Calculated properties

Calculations on BaPtIn₂ in Cmcm, orthorhombic (geometry optimized at the r²SCAN level, axis convention a < c < b) with r²SCAN + spin-orbit coupling yield a ballistic conductance per unit area across the (001) plane of 0.328 ×10¹⁵ S/m², a ballistic conductance per unit area across the (100) plane of 0.344 ×10¹⁵ S/m², a ballistic conductance per unit area across the (010) plane of 0.295 ×10¹⁵ S/m², a ballistic conductance per unit area across the (110) plane of 0.334 ×10¹⁵ S/m², a ballistic conductance per unit area across the (101) plane of 0.337 ×10¹⁵ S/m² and a ballistic conductance per unit area across the (011) plane of 0.341 ×10¹⁵ S/m².
Calculations on LuRh₄B₄ in P4₂/nmc, tetragonal (DFT-r2SCAN optimised crystal structure) with GGA-PBEsol yield a ballistic conductance per unit area across the (001) plane of 0.456 ×10¹⁵ S/m², a ballistic conductance per unit area across the (100) plane of 0.564 ×10¹⁵ S/m², a ballistic conductance per unit area across the (110) plane of 0.541 ×10¹⁵ S/m², a ballistic conductance per unit area across the (101) plane of 0.573 ×10¹⁵ S/m² and a ballistic conductance per unit area across the (111) plane of 0.564 ×10¹⁵ S/m².
With r²SCAN, we obtain for MnP-type platinum silicide (remark: not checked against measurements; the lattice has imaginary phonons at 295 K in one or more functionals) a ballistic conductance per unit area across the (111) plane of 0.451 ×10¹⁵ S/m² and an orientation-averaged ballistic conductance per unit area of 0.443 ×10¹⁵ S/m².
With GGA-PBEsol, we obtain for gamma-TiCu (DFT-r2SCAN optimised crystal structure) a ballistic conductance per unit area across the (001) plane of 0.561 ×10¹⁵ S/m², a ballistic conductance per unit area across the (100) plane of 0.753 ×10¹⁵ S/m², a ballistic conductance per unit area across the (110) plane of 0.721 ×10¹⁵ S/m², a ballistic conductance per unit area across the (101) plane of 0.730 ×10¹⁵ S/m² and a ballistic conductance per unit area across the (111) plane of 0.716 ×10¹⁵ S/m².
With LAK, we obtain for Nb₅Ga₄ in P6₃/mcm, hexagonal (DFT-r2SCAN optimised crystal structure) a ballistic conductance per unit area across the (0001) plane of 0.297 ×10¹⁵ S/m², a ballistic conductance per unit area across the (101̄0) plane of 0.262 ×10¹⁵ S/m², a ballistic conductance per unit area across the (112̄0) plane of 0.262 ×10¹⁵ S/m² and a ballistic conductance per unit area across the (101̄1) plane of 0.294 ×10¹⁵ S/m².
Calculations on Pt₅AgSi in P4/mmm, tetragonal with LAK (remark: not checked against measurements) yield a ballistic conductance per unit area across the (001) plane of 0.879 ×10¹⁵ S/m², a ballistic conductance per unit area across the (100) plane of 0.851 ×10¹⁵ S/m², a ballistic conductance per unit area across the (110) plane of 0.844 ×10¹⁵ S/m², a ballistic conductance per unit area across the (101) plane of 0.896 ×10¹⁵ S/m², a ballistic conductance per unit area across the (111) plane of 0.852 ×10¹⁵ S/m² and an orientation-averaged ballistic conductance per unit area of 0.882 ×10¹⁵ S/m².
With HSE, we obtain for TaNiP in Pnma, orthorhombic (DFT-r2SCAN optimised structure, b0 < a0 < c0) a ballistic conductance per unit area across the (111) plane of 0.162 ×10¹⁵ S/m².
Calculations on CaPdCd₂ in Pnma, orthorhombic (DFT-r2SCAN optimised structure, c0 < a0 < b0) with GGA-PBEsol yield a ballistic conductance per unit area across the (001) plane of 0.428 ×10¹⁵ S/m², a ballistic conductance per unit area across the (100) plane of 0.452 ×10¹⁵ S/m², a ballistic conductance per unit area across the (010) plane of 0.504 ×10¹⁵ S/m², a ballistic conductance per unit area across the (110) plane of 0.488 ×10¹⁵ S/m², a ballistic conductance per unit area across the (101) plane of 0.437 ×10¹⁵ S/m² and a ballistic conductance per unit area across the (011) plane of 0.445 ×10¹⁵ S/m².
Calculations on La₂Ni₅C₃ in P4/mbm, tetragonal (DFT-r2SCAN optimised crystal structure) with GGA-PBEsol yield a ballistic conductance per unit area across the (001) plane of 0.101 ×10¹⁵ S/m², a ballistic conductance per unit area across the (100) plane of 0.110 ×10¹⁵ S/m², a ballistic conductance per unit area across the (110) plane of 0.104 ×10¹⁵ S/m², a ballistic conductance per unit area across the (101) plane of 0.105 ×10¹⁵ S/m² and a ballistic conductance per unit area across the (111) plane of 0.106 ×10¹⁵ S/m².
With LAK, we obtain for Re₃Ge₇ in Cmcm, orthorhombic (relaxed using the r2SCAN functional, a the shortest axis and c the longest) a ballistic conductance per unit area across the (111) plane of 0.149 ×10¹⁵ S/m².
Calculations on B19 WIr in Pmma (r2SCAN structure, axes b < a < c) with HSE yield a ballistic conductance per unit area across the (001) plane of 0.753 ×10¹⁵ S/m², a ballistic conductance per unit area across the (100) plane of 0.976 ×10¹⁵ S/m², a ballistic conductance per unit area across the (010) plane of 0.985 ×10¹⁵ S/m², a ballistic conductance per unit area across the (110) plane of 1.03 ×10¹⁵ S/m², a ballistic conductance per unit area across the (101) plane of 0.918 ×10¹⁵ S/m² and a ballistic conductance per unit area across the (011) plane of 0.970 ×10¹⁵ S/m².
Calculations on MoAl₁₂ in Im3̄, cubic (DFT-r2SCAN optimised crystal structure) with LAK yield a ballistic conductance per unit area across the (001) plane of 0.330 ×10¹⁵ S/m², a ballistic conductance per unit area across the (110) plane of 0.345 ×10¹⁵ S/m² and a ballistic conductance per unit area across the (111) plane of 0.341 ×10¹⁵ S/m².